First-principles data

Formula; Symmetry; Theory; Remark; Result
ErHgTl; P63mc; r2SCAN meta-GGA; -; "shear modulus 34 GPa; Young's modulus 87 GPa"
CsIn2SbAs; Pmmn; DFT (PBEsol); -; electrical resistivity at 300 K 36.6 μΩ·cm
In3GaS4; P21/m; r2SCAN+rVV10; -; incompressibility 34 GPa
(105) MgCdSn2P4 surface; I-4; r2SCAN+rVV10; may be polar; γ_surf 1.02 J/m²